Simulation summary

SevenNet-0 (machine-learned potential) predicts that AuGaSSe in I212121 (remark: doubtful: it relaxed to a cell whose proportions differ from the given one's by over 8%) has a Voigt–Reuss–Hill shear modulus of 14.20 GPa, a Young's modulus (Voigt–Reuss–Hill average) of 39.10 GPa, a Hill-averaged Poisson ratio of 0.376, a longitudinal sound velocity vl (polycrystalline) of 3.256 km s⁻¹, a polycrystalline transverse sound velocity of 1.450 km s⁻¹ and a ΘD (elastic) of 170.8 K.
TPSS gives Ga2B2N3As in Cm (remark: doubtful: it includes the strain energy of another functional's geometry) an E_f of -0.2 eV per atom.
HSE06 predicts that intermetallic Rh2AgGa3 in P4/mmm (remark: doubtful: it relaxed to a cell whose proportions differ from the given one's by over 8%; without LO-TO splitting) has a top zone-centre optical mode of 227 cm^-1.
r2SCANh gives B2Al4P5As in P3m1 a computed lowest direct bandgap of 1.563 eV.